DFT results

1. gaseous RuH2Cl2, name: dichlorodihydridoruthenium: ωB97M-V//ωB97X-D3(BJ) (remark: the singlet is spin-contaminated, so the true gap is probably about twice this) electronic energy of the singlet relative to the triplet 0.33 eV
2. amorphous 1:1:4 indium-gallium-zinc oxide, O atom (bonded to 1 Ga and 3 Zn; 3.20 Å from the defect) at an O vacancy holding two H (charge +2; as one H on metal and a hydroxyl; the missing O was bonded to 2 Ga and 1 Zn; nearest metals Ga at 1.8 Å, Zn at 1.9 Å, Ga at 2.0 Å, Ga at 3.2 Å and Ga at 3.4 Å): DFT-r2SCAN (remark: such values missed their lab check; a learned potential made the glass) quadrupole coupling C_Q of ¹⁷O -2.05 MHz, field-gradient asymmetry η 0.14